- PtNiTl4Br8 (space group I4/mmm): DFT (r2SCAN) formation energy referenced to the P4/mmm phases of Tl2PtBr4 and Tl2NiBr4 -0.811 meV atom⁻¹